compound  symmetry  theory  result
AlCaGe  I4_1md  r²SCAN  calculated density 3.43 g/cc; cohesive energy (E_coh) 3.70 eV atom⁻¹; electronic density of states at the Fermi level N(EF) 0.34 per eV per atom
CuLiO2  C2/m  r²SCAN+rVV10  total magnetic moment per atom 0.0 μB per atom
Ir3Lu5  P6_3/mcm  GGA-PBE  shear modulus of elasticity 35.2 GPa; elastic modulus 94 GPa
NiK2P2  Cmcm  r²SCAN+rVV10  calculated density 2.77 g/cc; signed distance to the hull of all other phases (positive above) -31 meV atom⁻¹; cohesive energy (E_coh) 3.35 eV atom⁻¹